At the r2SCAN+U level, trigonal CaCrF6Li (No. 163) shows a shear modulus of 34.0 GPa, a Young's modulus of 87.8 GPa, a Poisson ratio of 0.29, a density of 3.23 g/cm³, a hydrostatic bulk modulus of 70.7 GPa and a universal anisotropy index of 1.1. At the DFT-r2SCAN level, cubic CaIn7 (No. 225) shows an interband ε2 (3 eV) of 4.7 and an interband ε2 (5 eV) of 2.4.